r²SCAN+rVV10 gives a free-standing (0001) film of 6 cation layers cut from hexagonal (P-3m1) La2O3 (orientation given in the axes of a 3.9 × 3.9 × 6.1 Å cell, both faces clean) (remark: not checked against measurements) an average bond length d_avg in cation layer 1 from the surface (mean of both sides of the slab) of 2.438 angstrom, an average bond length d_avg in cation layer 2 from the surface (mean of both sides of the slab) of 2.451 angstrom and an average bond length d_avg in cation layer 3 from the surface (mean of both sides of the slab) of 2.450 angstrom. PBEsol on HSE06 geometries gives the point defect Ti(i) in diamond cubic Si [Fd-3m] (charge +1, spin 3/2, about Td symmetry, nucleus: Si with 4 Si at 2.35 to 2.42 Å and 1 Ti at 2.77 Å, 2.77 Å from the atom with the most spin, mean of 6 alike) (remark: the isotropic part lacks core polarization) an A_iso(²⁹Si) of 0.09 MHz and an anisotropic part b of the silicon-29 hyperfine interaction (where A∥ = a + 2b) of -3.03 MHz. LAK on r²SCAN geometries gives an In atom (bonded to 6 O; 3.33 Å from the defect) at interstitial H (charge +1; as a hydroxyl; nearest metals In at 2.6 Å, In at 2.6 Å, In at 2.8 Å, Ga at 3.3 Å and In at 3.3 Å) in amorphous InGaZnO4 (remark: such values missed their lab check, which had only other elements; a learned potential made the glass) a ¹¹⁵In NQCC (C_Q) of -205 MHz. rev-vdW-DF2 on r²SCAN+rVV10 geometries gives the reaction Hf-O + H2 → Hf-H + H-O of one molecule with one Hf-O bond in a-HfO2 (scissile bond of 1.91 Å chosen to give a low-energy product, attacked Hf center 6-fold coordinated by O, departing O 2-fold by Hf with a bond angle of 140°) (remark: barely checked against measurements; a learned potential made the glass; other bonds change too; probably about 0.2 eV too low, to judge by coupled cluster on molecules; the search is unsure in glasses with a metal; the attacked bond doesn't fully break) a ΔE‡ (relative to the separated gas molecule and glass) of 1.75 eV. RPBE on r²SCAN geometries gives migration of the W interstitial in tetragonal N3Nb4 [I4/mmm] (remark: not checked against measurements; a lower path may be missing) a migration energy in the (001) plane of 2.49 eV, a 3D migration barrier of 2.67 eV and a highest saddle-point energy along the W diffusion path relative to bulk W of 10.13 eV. rev-vdW-DF2//r²SCAN+rVV10 gives atomic N on bare alpha-Al2O3(0001) (surface coverage 0.73 /nm²) (remark: not checked against measurements) an adsorption energy, defined as E(adsorbate/surface) − E(surface) − E(free adsorbate) of -1.30 eV and an adsorption energy E_ads, with ½ E(N2) as the adsorbate reference of 3.86 eV. detailed balance with unit sticking on optB88-vdW//rev-vdW-DF2 predicts that Zn(C2H5)F/Rh(111) (remark: the same calculation in rev-vdW-DF2 missed its lab check on binding energies; some starts fell apart, so it may be short-lived) has a log10 of the thermal desorption rate constant k_des in s⁻¹ at 200 °C of 1.8, a log10 of the thermal desorption rate constant k_des in s⁻¹ at 300 °C of 4.3 and a log10 of the thermal desorption rate constant k_des in s⁻¹ at 400 °C of 5.9. r2SCAN predicts that sphalerite-type Al0.75Sc0.25N with Lu occupying 8.33% of the cation sublattice (zero pressure, one Al32Sc12Lu4N48 SQS) (remark: not checked against measurements) has a ΔE relative to wurtzite of 117.2 meV per formula unit. PBE0-D3(BJ)//ωB97X-D3(BJ) gives gaseous ZrO(OH) (name: hydroxooxozirconium) (remark: not checked against measurements) a VIE of 6.80 eV, an adiabatic IP of 6.71 eV, a vertical electron affinity of 1.03 eV, an adiabatic electron affinity of 1.08 eV and an E(neutral) − E(anion) at the anion's equilibrium geometry of 1.12 eV. PBEsol predicts that wz-GaN:Zn,Ta with 16.7% Zn and 8.33% Ta as percentages of all cation sites (no applied stress, one quasirandom Ga36Zn8Ta4N48 supercell, single-domain homogeneous reversal by way of the h-BN-type structure) (remark: the same calculation in r2SCAN+rVV10 missed its lab check; real films switch at far lower fields) has an intrinsic coercive field from the maximum slope of the switching path, forward of 31.9 MV/cm and an Ec,int from the path's maximum slope, backward direction of 30.9 MV/cm. r²SCAN + Boltzmann transport with a constant mean free path predicts that hexagonal Sn3Zr5 [P63/mcm] (at the r2SCAN equilibrium geometry) (remark: this method missed its lab check) has a 1/(e·abs(mean RH)) at 295 K of 2.19 ×10²² cm⁻³ and a Hall mobility per nm of mean free path at 295 K of 0.979 cm2/V·s. RPBE on rescaled r²SCAN geometries gives an isolated [111] wire in vacuum, 0.75 nm in diameter, of cubic Al [Fm-3m] (19 atoms per period) a DOS at EF of 0.441 states/(eV atom). r²SCAN+rVV10//rev-vdW-DF2 gives the surface reaction Al(CH3CH(CH2)CH3)Cl(ads) → Al(CH3CH(CH2)CH3)(ads) + Cl(ads) on Al3Ta(110) with Al termination (remark: the same calculation in rev-vdW-DF2 missed its lab check; no saddle was found on the path; the top lies below the separated reactants or products) a maximum energy along the proposed reaction path, relative to the adsorbed reactant of 0.41 eV. ωB97M-V//ωB97X-D3(BJ) gives the gas-phase dissociative ionization e⁻ + IrCp(C2H4) → IrCp⁺ + C2H4 + 2 e⁻ (remark: not checked against measurements) a thermochemical threshold at 0 K of 9.23 eV. HSE06 on r²SCAN+rVV10 geometries predicts that wurtzite GaN alloyed with B at 16.7% of the cation sites ((0001) film under 0% biaxial strain, one quasirandom Ga40B8N48 supercell, lowest of the unconstrained polarization-reversal paths found, 48 f.u. reversed) has a calculated E_gap (at the transition state) of 3.6 eV. r²SCAN+rVV10 predicts that La/Ta co-doped orthorhombic Pbcn HfO2 with 3.12% La and 3.12% Ta on the cation sites (zero pressure, one Hf30LaTaO64 SQS) has a CN_eff(La) of 6.0, a d_mean(La), bond length of 2.353 angstrom, a CN_eff(Hf) of 5.8, a d_mean(Hf), bond length of 2.081 angstrom, a CN_eff(Ta) of 5.7 and a d_mean(Ta), bond length of 1.990 angstrom. r²SCAN+SOC predicts that orthorhombic Cu4Ge4Y3 [Immm] (r2SCAN-relaxed structure, a < b < c) has an average carrier speed at the Fermi level of 6.33 ×10⁵ m/s. rev-vdW-DF2 predicts that the reaction CH3N(CH)CH3* → CH3N(C)CH3* + H* on Al/Ni-terminated NiAl(110) (remark: this method missed its lab check) has an Ea from the adsorbed reactant of 0.79 eV. r²SCAN on r²SCAN+rVV10 geometries gives a surface C atom (bonded to 4 C; 0.7 Å below the surface's top heavy atom; one of 16 alike) of bare diamond(100), with symmetric dimers (2×1) an initial-state Bader charge of C (no core hole) of 0.04 e, a Bader charge on C in the core-hole state, including the charge of the hole of -0.99 e and an initial-state ΔBE(C 1s) range across like atoms (max − min) of 0.07 eV. transition-state theory on r²SCAN+rVV10 gives the reaction RuO3(OH)* + H2 → (RuO3(OH)·H2)* (with its H-H bond parted) on hydroxylated monoclinic ZrO2(-111), with 4.5 bridging OH per nm², carrying the product of O-H* + RuO4 → O-RuO3(OH)* (in-plane cell area 1.33 nm², pressure of the gas 10 Pa) (remark: not checked against measurements) an activation energy of the reaction from the adsorbed state, from the local Arrhenius slope at 250 °C of 0.14 eV, a log10 of the frequency factor for reaction of the adsorbed molecule in s⁻¹ at 250 °C of 11.3, a log10 of the rate constant from the adsorbed state in s⁻¹ at 250 °C of 9.9, a common logarithm of the rate coefficient for the reverse process (per second) at 250 °C of -17.2 and a log10 of the reaction probability at 250 °C of -3.5. rev-vdW-DF2 gives the reaction Ti(N(CH3)2)3(Cp)* + H* → Ti(N(CH3)2)2(Cp)* + HN(CH3)2* on Si-terminated C54-TiSi2(111) (remark: the saddle is only one stage's, and another may be higher; DFT didn't follow the whole path) a length of the breaking Ti-N bond in the transition state of 2.04 angstrom, a dTS(N-H), forming bond of 1.68 angstrom, a transition-state imaginary-mode wavenumber with immobile slab atoms, sign dropped of 673 cm⁻¹, a net Bader charge on the adsorbate in the activated complex of -0.14 e and a ZPE correction to the forward barrier of -0.10 eV. PBEsol gives antipolar orthorhombic (Pbca) Hf0.5Zr0.5O2 with In on 12.5% of the cation sites and compensating vacancies on 3.12% of the O sites (stress-free, one quasi-random Hf14Zr14In4O62 cell) (remark: not checked against measurements) a pseudocubic short-axis length of 5.047 angstrom, a second-longest pseudocubic lattice parameter of 5.068 angstrom and a pseudocubic long-axis length of 5.231 angstrom. r²SCAN+rVV10//rev-vdW-DF2 gives dissociation of adsorbed CO2 into CO* and O* on Si-terminated CoSi2(111) (remark: not checked against measurements) an energy change of the surface reaction, each species adsorbed on its own of -0.22 eV. RPBE on r²SCAN+rVV10 geometries predicts that the bare Ti(0001) slab has a work function φ of 4.3 eV.